DFT (r2SCAN) run on In4Se5 in Pm finished: density = 4.96 g/cm³, cohesive energy = 3.05 eV/atom
r2SCAN+rVV10 run on TlBrF₄ in I4/mcm finished: density = 5.36 g/cm³, energy above competing phases = 236 meV/atom, cohesive energy = 2.58 eV/atom
DFT-PBEsol run on ScRu2Zn in Fm-3m finished: density = 8.99 g/cm³, states at Fermi level = 0.92 per eV per atom
r2SCAN+rVV10 run on hexagonal ZnIn₂S₄ in P3m1 finished: density = 4.47 g/cm³, energy above competing phases = 75 meV/atom, cohesive energy = 3.52 eV/atom [experiment: ZnIn2S4 ((III)a layered polytype, R3m): density = 4.42 g/cm³]
DFT (r2SCAN) run on CsRuCuAs2 in I-4m2 finished: density = 6.16 g/cm³, energy above competing phases = 59 meV/atom, cohesive energy = 3.68 eV/atom, states at Fermi level = 0.45 per eV per atom
DFT (r2SCAN) run on Cs₂KWO₃F₃ in R3m finished: density = 5.18 g/cm³, energy above competing phases = -38 meV/atom, cohesive energy = 4.92 eV/atom
r2SCAN+D4 run on HfTe₄Cl₆ in P1̄ finished: density = 4.35 g/cm³, energy above competing phases = 4 meV/atom
r2SCAN+D4 run on NbCl₄ in C2/m finished: density = 3.11 g/cm³, energy above competing phases = -15 meV/atom [experiment: density = 3.23 g/cm³]
r2SCAN+rVV10 run on HgIn2Se4 in Pc finished: density = 6.20 g/cm³, energy above competing phases = 5 meV/atom, cohesive energy = 2.98 eV/atom [experiment: HgIn2Se4 (I-4): density = 6.2 g/cm³]
r2SCAN+rVV10 run on HI in P4̄2₁c finished: density = 3.79 g/cm³, cohesive energy = 1.88 eV/atom [experiment: HI (phase not stated): density = 3.58 g/cm³ (corrected to 0 K)]
r2SCAN+rVV10 run on Hf(CN2)2 in Pnnm finished: density = 4.18 g/cm³, energy above competing phases = 88 meV/atom, cohesive energy = 6.50 eV/atom
DFT (r2SCAN) run on Pb₅Zn₈S₈ in P3m1 finished: density = 6.25 g/cm³, energy above competing phases = 53 meV/atom, cohesive energy = 3.05 eV/atom, states at Fermi level = 0.16 per eV per atom
DFT (r2SCAN) run on La₃NiPt₄ in P6̄ finished: density = 11.96 g/cm³, energy above competing phases = 59 meV/atom, cohesive energy = 5.92 eV/atom, states at Fermi level = 0.44 per eV per atom
DFT (r2SCAN) run on SrCaTe2O6 in P-1 finished: density = 4.89 g/cm³, energy above competing phases = 67 meV/atom, cohesive energy = 4.60 eV/atom
DFT (r2SCAN) run on LuIr2BeB in I4mm finished: density = 13.92 g/cm³, cohesive energy = 6.49 eV/atom, states at Fermi level = 0.117 per eV per atom
DFT-PBEsol run on Y₃MgN in Pm3̄m finished: density = 4.52 g/cm³, states at Fermi level = 1.00 per eV per atom